When a thin film exposing the (101̄0) face of AlAs (≈14 Å thick, As → P substitution at the outermost As sites) is calculated with GGA-PBEsol, the mean nearest-neighbour distance is 2.397 Å, the z_max − z_min of the atomic positions is 11.72 Å and the shortest interatomic distance between a substituted site and the remainder of the film is 2.264 Å.
When trigonal MoN (P31c, trigonal) is calculated with LDA, the density of states within about 0.4 eV of the Fermi energy is 0.394 states/eV per atom.
When the (100) face of monoclinic ordered Hf₀.₅Ti₀.₅O₂ (C2, monoclinic) (d_slab = 9.7 Å) is calculated with GGA-PBE, the ionisation energy is 7.67 eV.
When I substituting for Se (site 3 of 3) in In2Ga2Se3Te (P3m1) (1 in 12) is calculated with PBE+D3 (remark: doubtful: it includes the strain energy of another functional's geometry), the substitution energy is 0.75 eV.